First-principles data

Mn2HfWO8 (space group Cmmm), (010) surface, 10.5 Å film / LDA+U (remark: not the ground state; doubtful: it includes the strain energy of another functional's geometry) / E_surf 0.44 J m⁻²